Simulation summary

RPBE gives the fcc Cu Σ5(210)[001] symmetric tilt grain boundary with substitutional W (30-site bicrystal, 3.6 Å wide at its narrowest, GBs every 12 Å, one W atom per 0.14 nm² of GB, strained along the GB normal at 0 K with lateral lattice constants fixed, ε = 0 at the pristine bicrystal length, positive = tensile) a normal stress at 18% elongation of 16.0 GPa, a normal stress at 21% elongation of 16.6 GPa and a normal stress at 24% elongation of 16.6 GPa.